| Compound | Symmetry | Case | Method | Remark | Result | measured |
|---|---|---|---|---|---|---|
| WMoS₄ | - | 2D form, -1.5% in-plane biaxial strain | GGA-PBEsol | - | ionization potential 5.79 eV | - |
| hexagonal barium zirconium trisulfide (BaZrS₃) | P6₃/mmc, no. 194 | - | DFT-LDA | - | volume 23.5 Å³/atom | - |
| Ni2CuAl | P3m1 | on the lattice of Ni2CuSn | GGA-PBEsol | - | density of states within about 0.4 eV of the Fermi level 0.720 states/eV per atom | - |
| tetragonal Mg₂PdZn | P4/mmm, no. 123 | uniaxial strain ε = -1% along [110] | DFT-LDA | doubtful | mean Fermi velocity 9.519 10⁵ m/s | - |
| BGeTe | - | 2D form | PET-OMat-S (machine-learned potential) | - | mean in-plane Young's modulus of the sheet 99.75 N/m | - |
| rhombohedral PbSnAs₂ | R3m, no. 160 | (0001) plane strained biaxially by -1.6% | SevenNet-l3i5+D3(BJ) (machine-learned potential) | - | energy relative to the unstrained cell 3.608 meV/atom; mean in-plane stress, positive in tension -1.089 GPa | - |
| wurtzite indium mononitride | P6₃mc, no. 186 | - | rev-vdW-DF2 | - | formation energy -0.02 eV/atom | formation enthalpy -4.8 kcal/mol (298 K) |
| monoclinic TiTaWSi₆ | P2, no. 3 | +3% uniaxial deformation along [001], cell otherwise fixed | GGA-PBEsol | - | calculated band gap 0.00 eV | - |